Relaxed structures from a DFT study of interstitial Ni at the threading screw (c-type) dislocation in AlN (P63mc)

They can include metastable forms and reference structures, such as a clean host or a free molecule. Learned potentials proposed many of the starting structures, and made any amorphous part.

The defect in the dipole's cell (Al336N336Ni), relaxed in r2SCAN:
673
Lattice="17.0646 -18.8737 2.4891 20.2065 18.8737 -2.4891 0 0 9.9566" pbc="T T T"
N 26.645 11.684 -1.416
N 17.389 11.659 -1.339
N 15.888 14.297 -1.35
N 20.468 11.685 -1.21
N 23.558 11.69 -1.236
N 18.932 14.391 -1.105
Al 14.23 9.885 -1.03
N 22.018 14.398 -1.05
Al 26.67 9.882 -0.872
Al 15.801 7.221 -0.829
Al 17.357 9.874 -0.77
Al 15.811 12.52 -0.832
N 20.48 17.103 -0.792
Al 18.902 7.186 -0.652
Al 25.117 7.188 -0.748
Al 20.458 9.882 -0.658
Al 23.564 9.885 -0.692
Al 25.122 12.578 -0.674
Al 17.347 4.504 -0.561
Al 22.01 7.186 -0.625
Al 18.91 12.573 -0.628
Al 22.014 12.579 -0.575
Al 20.454 4.495 -0.471
Al 23.572 4.489 -0.527
Al 17.364 15.245 -0.515
Al 20.467 15.271 -0.389
Al 18.901 1.81 -0.235
Al 22.014 1.806 -0.229
N 34.418 1.835 -0.229
N 4.916 4.508 -0.105
Al 1.813 0.886 0.096
Al 4.903 0.884 0.093
N 31.284 1.915 0.086
N 7.98 4.615 0.096
Al 14.114 -0.92 0.198
Al 35.983 0.888 0.154
N 9.336 2.076 0.174
N 32.858 4.545 0.239
Al 26.561 -0.929 0.258
Al 7.943 0.928 0.251
Al 32.825 0.962 0.297
N 9.596 7.205 0.399
Al 15.765 -3.576 0.494
Al 25.065 -3.598 0.518
Al 6.455 3.596 0.482
N 11.149 9.885 0.538
N 11.066 -4.498 0.603
N 11.159 4.505 0.585
N 29.776 -4.513 0.656
Al 11.065 1.502 0.673
N 29.723 4.51 0.701
Al 12.664 -3.525 0.826
Al 29.674 -1.585 0.786
Al 7.977 6.348 0.807
N 12.709 7.205 0.755
Al 26.587 -6.361 0.886
Al 28.049 -3.798 0.924
Al 31.338 3.568 0.946
Al 9.448 3.774 0.882
N 28.187 7.194 0.884
N 14.257 9.898 0.872
N 12.873 1.964 1.036
N 26.633 9.878 1.028
N 7.981 -4.484 1.058
N 26.625 4.48 1.12
N 14.281 4.556 1.093
N 15.816 7.212 1.072
N 25.085 7.184 1.149
N 17.363 9.898 1.128
N 15.805 12.596 1.063
Al 11.131 -6.282 1.183
N 31.527 -1.982 1.213
N 9.566 -1.733 1.225
N 28.211 1.72 1.229
Al 11.117 6.305 1.164
N 18.901 7.182 1.248
N 20.453 9.892 1.243
N 23.544 9.893 1.209
N 25.092 12.596 1.228
Al 9.572 -8.986 1.324
Al 29.731 -6.314 1.263
N 4.907 -4.476 1.348
N 17.344 4.475 1.339
Al 29.78 6.289 1.293
N 21.995 7.183 1.276
Al 12.671 8.998 1.312
N 18.909 12.602 1.27
N 22.001 12.6 1.325
N 20.441 4.473 1.43
N 23.541 4.475 1.376
N 17.345 15.294 1.373
Al 9.566 -3.615 1.513
N 6.435 -1.774 1.53
Al 28.221 8.982 1.471
Al 14.217 11.688 1.464
N 20.45 15.301 1.508
Al 8.018 -6.299 1.554
Al 31.355 -3.763 1.577
N 34.492 -1.781 1.626
N 15.767 1.75 1.576
N 25.064 1.776 1.559
Al 28.216 3.599 1.563
Al 12.703 3.684 1.556
Al 14.236 6.345 1.571
Al 26.665 6.291 1.638
Al 15.787 9.007 1.615
N 3.362 -1.77 1.672
N 18.876 1.77 1.666
N 21.981 1.771 1.672
Al 25.107 8.979 1.718
Al 17.34 11.689 1.741
Al 26.653 11.651 1.668
Al 15.745 14.391 1.729
Al 17.334 6.297 1.808
Al 18.895 8.988 1.795
Al 22.003 8.986 1.831
Al 23.557 11.681 1.842
Al 6.472 -3.609 1.918
Al 15.771 3.608 1.911
Al 20.445 6.292 1.908
Al 23.555 6.291 1.857
Al 20.449 11.684 1.868
N 17.296 -0.928 1.988
N 20.414 -0.922 1.976
N 23.507 -0.928 2.005
N 1.804 0.925 1.998
N 4.905 0.931 1.999
Al 25.109 3.609 1.954
Al 18.883 14.379 1.972
Al 22.003 14.377 2.028
Al 3.365 -3.602 2.078
N 14.09 -0.974 2.118
N 26.539 -0.935 2.131
N 7.949 0.943 2.117
N 35.963 0.927 2.052
Al 18.882 3.602 2.07
Al 21.994 3.601 2.084
Al 7.886 -0.884 2.226
Al 32.933 -0.923 2.203
Al 10.671 -0.711 2.207
Al 29.349 0.733 2.201
Al 14.135 0.948 2.185
Al 26.533 0.898 2.243
N 32.801 0.965 2.205
N 18.873 -14.372 2.339
N 18.866 -3.609 2.258
N 21.977 -3.612 2.274
Al 4.901 -0.91 2.34
Al 17.313 0.912 2.333
Al 23.523 0.913 2.349
Al 20.435 17.067 2.28
N 15.757 -14.362 2.441
N 20.425 -6.294 2.438
N 15.749 -3.615 2.39
N 25.083 -3.622 2.423
Al 1.815 -0.909 2.382
Al 35.998 -0.914 2.393
Al 20.426 0.912 2.363
N 10.978 1.006 2.439
N 6.473 3.623 2.389
N 17.319 -11.682 2.522
N 20.426 -11.678 2.488
N 18.873 -8.987 2.523
N 17.317 -6.296 2.493
N 23.537 -6.305 2.533
N 29.553 -1.021 2.505
N 23.521 -11.648 2.605
N 15.769 -8.994 2.638
N 21.977 -8.979 2.553
N 14.21 -11.66 2.706
N 25.094 -9.001 2.732
N 14.207 -6.335 2.694
N 12.635 -3.678 2.731
Al 15.737 -1.765 2.727
Al 18.861 -1.779 2.662
Al 21.96 -1.781 2.676
Al 3.356 1.783 2.68
N 9.553 3.701 2.741
N 8.023 6.329 2.707
N 26.634 -6.336 2.785
N 28.152 -3.706 2.784
Al 25.024 -1.783 2.789
Al 6.437 1.787 2.777
Al 34.402 1.77 2.818
N 31.296 3.678 2.85
Al 17.324 -15.29 2.887
Al 20.424 -15.294 2.861
N 12.644 -8.985 2.894
Al 20.42 -4.477 2.911
Al 18.877 -12.595 3.04
N 11.081 -11.669 3.009
Al 17.323 -4.476 2.967
Al 23.516 -4.486 2.996
Al 28.008 -1.858 3.028
Al 9.492 1.855 3.046
Al 4.907 4.486 2.971
Al 14.225 -15.279 3.069
Al 15.778 -12.587 3.148
Al 21.969 -12.587 3.082
Al 20.424 -9.887 3.11
Al 18.877 -7.182 3.072
Al 21.968 -7.178 3.097
N 11.083 -6.299 3.084
N 11.158 6.283 3.064
Al 17.333 -9.894 3.151
Al 23.508 -9.873 3.223
N 9.533 -8.986 3.223
Al 15.789 -7.199 3.198
N 29.761 -6.297 3.162
Al 14.24 -4.535 3.178
Al 7.976 4.525 3.228
N 29.735 6.301 3.192
N 12.709 8.98 3.213
Al 14.233 -9.88 3.335
Al 25.057 -7.205 3.277
Al 26.579 -4.533 3.28
Al 12.723 -1.956 3.318
Al 32.896 4.536 3.284
Al 12.68 -12.564 3.399
N 9.423 -3.721 3.383
N 31.275 -3.623 3.441
Al 31.357 1.952 3.435
N 28.073 3.705 3.442
N 28.191 8.989 3.37
N 14.263 11.688 3.361
Al 26.628 -9.88 3.472
Al 12.678 -7.197 3.483
N 7.956 -6.327 3.455
N 12.67 3.528 3.453
N 14.249 6.277 3.465
N 26.611 6.323 3.539
Al 9.564 7.196 3.47
N 15.807 8.984 3.513
Al 11.123 -9.889 3.632
Al 28.173 -7.197 3.581
N 25.083 8.991 3.618
Al 11.123 9.894 3.619
N 17.363 11.693 3.635
N 26.636 11.67 3.568
N 15.817 14.425 3.618
Al 11.1 -4.511 3.669
Al 29.68 -4.515 3.75
Al 31.019 -1.753 3.676
Al 11.074 4.501 3.683
N 17.348 6.272 3.707
N 18.905 8.98 3.694
N 21.998 8.984 3.733
N 23.551 11.697 3.742
Al 9.566 -7.207 3.841
N 6.429 -3.575 3.828
N 10.962 -1.367 3.803
N 29.608 1.348 3.821
N 15.786 3.566 3.801
Al 29.74 4.507 3.761
N 20.444 6.275 3.807
N 23.535 6.278 3.759
Al 12.663 7.196 3.845
N 20.457 11.693 3.769
N 25.068 3.577 3.864
N 18.912 14.404 3.875
N 22.014 14.403 3.929
N 3.34 -3.572 3.977
N 18.884 3.575 3.968
N 21.98 3.573 3.983
Al 28.216 7.2 3.955
Al 14.226 9.894 3.95
N 32.713 -0.961 4.097
N 7.903 -0.866 4.073
N 14.125 0.868 4.099
N 26.54 0.87 4.099
Al 14.198 4.491 4.146
Al 15.776 7.196 4.148
Al 26.662 9.875 4.11
Al 15.785 12.596 4.117
Al 7.967 -4.593 4.175
Al 9.286 -2.053 4.207
N 4.88 -0.876 4.239
N 17.306 0.879 4.225
N 23.511 0.877 4.249
Al 26.615 4.578 4.234
Al 25.094 7.212 4.233
Al 17.339 9.89 4.2
N 20.48 17.107 4.18
N 1.789 -0.879 4.28
N 35.932 -0.886 4.281
N 20.421 0.881 4.262
Al 12.457 1.767 4.253
Al 27.957 2.034 4.263
Al 18.886 7.19 4.323
Al 20.448 9.887 4.32
Al 23.554 9.893 4.287
Al 18.898 12.583 4.348
Al 25.119 12.581 4.304
Al 4.902 -4.503 4.427
Al 17.314 4.496 4.414
Al 21.996 7.193 4.354
Al 22.009 12.584 4.403
Al 20.433 4.498 4.507
Al 23.539 4.501 4.455
Al 17.354 15.286 4.452
N 15.802 -1.822 4.622
N 18.887 -1.81 4.561
N 21.991 -1.811 4.577
N 3.376 1.809 4.581
Al 15.706 1.805 4.596
Al 20.464 15.276 4.585
Al 6.432 -1.808 4.668
N 25.106 -1.813 4.691
Al 34.312 -1.814 4.654
N 6.516 1.809 4.678
Al 18.86 1.809 4.735
Al 25.062 1.813 4.686
N 34.404 1.8 4.72
N 17.316 -15.26 4.788
N 20.427 -15.261 4.761
N 20.436 -4.498 4.812
Al 3.345 -1.808 4.756
Al 21.973 1.809 4.755
N 18.877 -12.578 4.94
N 17.328 -4.505 4.867
N 23.555 -4.504 4.899
N 28.158 -1.9 4.894
N 9.697 1.859 4.903
N 4.936 4.498 4.873
N 14.202 -15.257 4.967
N 15.763 -12.573 5.048
N 21.985 -12.57 4.984
N 20.433 -9.883 5.011
N 18.881 -7.194 4.973
N 21.99 -7.188 4.998
N 17.328 -9.895 5.05
N 23.539 -9.876 5.122
N 15.787 -7.225 5.097
N 14.265 -4.613 5.074
Al 17.344 -0.88 5.061
Al 20.435 -0.881 5.056
Al 23.534 -0.878 5.095
Al 1.815 0.885 5.074
Al 4.933 0.881 5.082
Al 35.977 0.878 5.119
N 8.056 4.516 5.118
Al 17.318 -17.09 5.192
N 14.21 -9.875 5.234
N 25.101 -7.207 5.174
N 26.663 -4.532 5.173
N 12.911 -2.073 5.151
Al 14.304 -0.924 5.225
Al 26.659 -0.88 5.208
Al 8.128 0.923 5.18
N 32.887 4.592 5.179
N 12.654 -12.537 5.292
Al 18.885 -3.576 5.337
N 31.481 2.009 5.288
Al 18.875 -14.394 5.417
N 26.667 -9.885 5.371
N 12.648 -7.203 5.385
Al 21.985 -3.579 5.352
Al 32.899 0.893 5.353
N 9.609 7.195 5.368
Al 15.775 -14.392 5.52
N 11.091 -9.886 5.532
N 28.234 -7.194 5.48
Al 20.431 -6.276 5.518
Al 15.79 -3.593 5.456
Al 25.084 -3.581 5.513
Al 6.477 3.58 5.476
N 11.155 9.883 5.518
Al 17.333 -11.695 5.601
Al 20.425 -11.687 5.566
Al 18.882 -8.985 5.6
Al 21.973 -8.976 5.634
Al 17.339 -6.284 5.568
Al 23.531 -6.281 5.616
N 11.088 -4.501 5.568
Ni 29.748 -1.416 5.63
N 11.178 4.502 5.577
Al 23.511 -11.671 5.693
Al 15.796 -9 5.719
N 9.537 -7.199 5.742
N 29.806 -4.471 5.652
Al 11.183 -1.497 5.653
N 29.716 4.51 5.659
N 12.705 7.192 5.741
Al 14.237 -11.672 5.78
Al 25.076 -8.99 5.812
Al 14.267 -6.346 5.788
Al 29.783 1.245 5.761
Al 9.579 3.529 5.803
Al 8.017 6.294 5.777
N 14.261 9.883 5.849
Al 26.628 -6.304 5.861
Al 12.798 -3.77 5.86
Al 28.164 -3.573 5.883
N 28.184 7.208 5.855
Al 12.678 -8.993 5.972
N 9.375 -1.959 6.019
Al 31.401 3.735 5.956
N 14.267 4.487 6.029
N 15.81 7.188 6.044
N 26.643 9.9 6.01
N 15.852 12.539 6.015
Al 11.122 -11.68 6.094
Al 11.129 -6.301 6.148
N 7.967 -4.55 6.079
N 28.022 1.9 6.082
N 26.62 4.529 6.138
N 25.083 7.202 6.133
N 17.371 9.873 6.099
N 12.682 1.738 6.195
Al 11.114 6.285 6.154
N 18.905 7.175 6.224
N 20.458 9.889 6.221
N 23.547 9.9 6.187
N 25.106 12.607 6.203
Al 9.573 -8.992 6.3
Al 29.743 -6.265 6.251
N 4.904 -4.47 6.326
N 17.345 4.476 6.317
Al 29.773 6.301 6.26
N 21.998 7.181 6.255
Al 12.674 8.988 6.29
N 18.923 12.594 6.25
N 22.012 12.601 6.303
N 20.447 4.471 6.408
N 23.544 4.47 6.355
Al 28.227 8.995 6.449
Al 14.242 11.671 6.43
N 17.401 15.304 6.359
Al 9.544 -3.679 6.54
N 15.815 1.777 6.5
Al 12.681 3.619 6.484
Al 14.23 6.301 6.524
N 20.482 15.303 6.485
Al 8.011 -6.341 6.557
Al 31.334 -3.502 6.586
N 6.482 -1.745 6.563
N 34.465 -1.744 6.571
N 31.452 -1.595 6.58
N 25.104 1.743 6.584
N 18.894 1.771 6.637
Al 28.206 3.641 6.602
Al 26.662 6.324 6.636
Al 15.789 8.988 6.586
Al 26.678 11.685 6.645
N 3.373 -1.766 6.656
N 21.998 1.766 6.657
Al 25.113 8.996 6.7
Al 17.367 11.65 6.716
Al 15.869 14.275 6.712
Al 17.337 6.295 6.785
Al 23.559 6.291 6.836
Al 18.903 8.977 6.772
Al 22.009 8.986 6.81
Al 20.464 11.678 6.846
Al 23.571 11.687 6.819
Al 6.478 -3.604 6.897
Al 15.778 3.611 6.888
Al 25.118 3.599 6.935
Al 20.45 6.288 6.886
N 17.343 -0.928 6.967
N 20.444 -0.924 6.956
N 23.562 -0.935 6.99
N 1.822 0.927 6.974
N 4.945 0.932 6.977
N 35.985 0.943 7.023
Al 18.889 3.602 7.045
Al 18.928 14.368 6.952
Al 22.029 14.376 7.006
N 17.317 -17.065 7.091
Al 3.367 -3.598 7.059
N 26.753 -0.98 7.126
N 14.299 -0.938 7.09
N 8.153 0.978 7.101
Al 22.002 3.597 7.065
N 18.883 -3.61 7.238
Al 8.115 -0.944 7.171
Al 11.574 0.721 7.179
Al 14.362 0.889 7.197
Al 26.72 0.929 7.213
N 32.917 0.971 7.24
N 18.878 -14.377 7.318
N 21.994 -3.615 7.251
Al 4.936 -0.908 7.321
Al 17.351 0.913 7.307
Al 20.445 0.91 7.343
Al 23.557 0.907 7.336
Al 20.5 17.067 7.263
N 15.76 -14.371 7.419
N 20.434 -6.298 7.417
N 15.773 -3.618 7.362
N 25.112 -3.624 7.408
N 11.272 -0.995 7.413
Al 1.828 -0.907 7.358
Al 33.044 -0.861 7.355
Al 36.015 -0.899 7.352
N 6.493 3.618 7.372
N 17.323 -11.684 7.501
N 20.435 -11.684 7.467
N 18.878 -8.99 7.501
N 21.987 -8.988 7.533
N 17.326 -6.3 7.469
N 23.547 -6.303 7.515
N 23.545 -11.678 7.589
N 15.775 -8.99 7.618
Al 18.891 -1.78 7.644
Al 30.412 -0.458 7.577
N 14.22 -11.648 7.678
N 25.101 -9.004 7.708
N 14.223 -6.323 7.688
N 26.656 -6.337 7.75
N 12.694 -3.694 7.719
Al 15.81 -1.783 7.748
Al 21.994 -1.784 7.653
Al 25.123 -1.773 7.744
N 29.83 1.198 7.74
Al 3.38 1.783 7.654
Al 6.507 1.768 7.712
N 9.609 3.681 7.708
N 8.035 6.336 7.669
Al 20.434 -15.296 7.838
N 28.234 -3.678 7.784
Al 34.465 1.81 7.834
N 31.346 3.775 7.821
Al 17.327 -15.295 7.866
N 12.646 -8.98 7.871
Al 17.338 -4.482 7.942
Al 20.434 -4.479 7.89
Al 14.22 -15.283 8.031
Al 18.882 -12.597 8.018
N 11.087 -11.663 7.995
N 11.089 -6.275 8.049
Al 23.534 -4.482 7.978
Al 12.754 -1.849 8.021
Al 4.918 4.478 7.952
Al 15.781 -12.588 8.123
Al 21.979 -12.597 8.064
Al 17.337 -9.895 8.13
Al 20.429 -9.891 8.089
Al 18.884 -7.185 8.051
Al 21.977 -7.183 8.076
N 11.162 6.301 8.055
Al 23.522 -9.89 8.199
N 9.538 -8.969 8.201
Al 15.799 -7.197 8.185
Al 25.072 -7.205 8.246
N 29.784 -6.304 8.15
Al 14.27 -4.52 8.205
Al 26.62 -4.533 8.223
Al 31.404 1.982 8.202
Al 8.003 4.536 8.156
N 29.737 6.305 8.161
N 12.711 8.986 8.19
Al 14.239 -9.871 8.314
Al 28.22 -1.928 8.325
Al 9.52 1.959 8.297
Al 32.932 4.562 8.302
N 28.194 8.986 8.349
N 14.269 11.674 8.334
Al 12.702 -12.536 8.38
Al 26.633 -9.89 8.447
N 9.578 -3.52 8.437
N 12.823 3.726 8.354
N 14.29 6.33 8.425
Al 12.682 -7.188 8.456
N 7.998 -6.27 8.451
N 31.456 -3.719 8.475
N 28.214 3.556 8.502
N 26.645 6.278 8.531
Al 9.564 7.195 8.453
N 15.822 8.994 8.488
Al 11.125 -9.879 8.612
Al 28.186 -7.196 8.557
Al 11.145 4.513 8.642
N 25.096 8.98 8.597
Al 11.118 9.88 8.596
Al 11.173 -4.495 8.666
Al 29.782 -4.518 8.715
N 17.363 6.278 8.688
N 23.55 6.268 8.735
N 18.919 8.97 8.673
N 22.007 8.978 8.71
Al 9.584 -7.188 8.832
N 6.464 -3.56 8.788
N 11.283 1.375 8.777
N 15.818 3.578 8.798
N 25.103 3.56 8.826
Al 29.804 4.526 8.762
N 20.458 6.27 8.786
Al 12.679 7.206 8.811
N 18.908 3.574 8.945
Al 28.227 7.196 8.942
N 3.367 -3.571 8.957
N 29.942 -1.333 8.989
N 14.342 0.871 9.044
N 22.003 3.571 8.963
Al 8.051 -4.486 9.132
N 8.126 -0.863 9.085
N 26.748 0.859 9.116
Al 14.28 4.596 9.145
Al 9.793 -1.762 9.242
N 4.946 -0.874 9.214
N 33.017 -0.853 9.215
N 36.035 -0.866 9.249
N 17.365 0.879 9.206
N 20.454 0.881 9.241
N 23.569 0.875 9.229
Al 28.454 1.757 9.202
Al 12.96 2.058 9.18
Al 26.688 4.488 9.191
Al 31.627 -2.047 9.314
N 1.838 -0.876 9.256
Al 4.937 -4.493 9.402
N 18.861 -1.807 9.544
Al 6.545 -1.801 9.583
N 15.725 -1.806 9.65
N 21.971 -1.813 9.551
N 25.055 -1.832 9.635
N 3.359 1.813 9.553
N 6.444 1.826 9.607
Al 15.815 1.811 9.637
Al 25.173 1.799 9.612
N 20.438 -15.261 9.737
Al 3.396 -1.806 9.727
Al 34.51 -1.816 9.701
N 17.326 -15.256 9.766
N 17.304 -4.496 9.845
N 20.422 -4.498 9.79
N 14.217 -15.234 9.933
N 18.879 -12.575 9.918
N 23.531 -4.512 9.877
N 12.542 -1.853 9.879
N 15.768 -12.561 10.023
N 21.987 -12.578 9.963
N 17.322 -9.883 10.029
N 20.429 -9.884 9.989
N 18.87 -7.189 9.952
N 21.979 -7.192 9.975
Al 20.42 -0.882 10.033
N 23.531 -9.886 10.096
N 15.763 -7.192 10.081
N 25.075 -7.239 10.145
N 26.584 -4.636 10.111
N 14.186 -4.511 10.096
Al 17.308 -0.877 10.05
Al 23.514 -0.883 10.058
Al 17.338 -17.086 10.171
N 14.211 -9.861 10.212
N 27.942 -2.103 10.175
N 12.672 -12.519 10.278
N 26.661 -9.891 10.349
Al 18.869 -3.575 10.315
Al 21.97 -3.579 10.329
Al 18.884 -14.392 10.395
N 12.635 -7.19 10.354
Al 15.788 -14.378 10.494
Al 20.428 -11.688 10.544
N 11.091 -9.876 10.51
N 28.215 -7.212 10.461
Al 20.423 -6.275 10.495
Al 17.335 -11.686 10.579
Al 18.879 -8.981 10.579
Al 21.969 -8.979 10.609
Al 17.327 -6.274 10.551
Al 23.519 -6.289 10.588
Al 23.515 -11.677 10.662
Al 15.788 -8.978 10.698
N 9.541 -7.189 10.729
Al 14.248 -11.656 10.764
Al 25.063 -9.008 10.788
Al 14.227 -6.29 10.759
Al 12.677 -8.979 10.949
Al 11.127 -11.671 11.066
N 17.319 -17.057 12.072
